First-principles data

## Sc3Ni2In3 [P-62m]
r2SCAN meta-GGA results
magnitude of the Ni quadrupole coupling constant: 17.6 MHz
highest Ni NQR frequency: 8.81 MHz
EFG tensor eigenvalue V_zz for In: -10.9 ×10²¹ V/m²
electric field gradient asymmetry η at the indium nucleus: 0.49
magnitude of the In quadrupole coupling constant: 204 MHz
highest In NQR frequency: 33.4 MHz

## Ba2CrN3 [Cmcm]
r2SCAN meta-GGA results
magnitude of the Cr quadrupole coupling constant: 11.3 MHz
highest Cr NQR frequency: 5.70 MHz

## Rh5In2As [Pbam]
r2SCAN meta-GGA results
magnitude of the As quadrupole coupling constant: 62.9 MHz
highest As NQR frequency: 32.0 MHz

## BiTiSbO6 [P-31c]
r2SCAN meta-GGA results
magnitude of the Ti quadrupole coupling constant: 10.6 MHz
highest Ti NQR frequency: 2.27 MHz
EFG tensor eigenvalue V_zz for Sb: 3.18 ×10²¹ V/m²
electric field gradient asymmetry η at the antimony nucleus: 0.00
magnitude of the Sb quadrupole coupling constant: 41.8 MHz
highest Sb NQR frequency: 12.5 MHz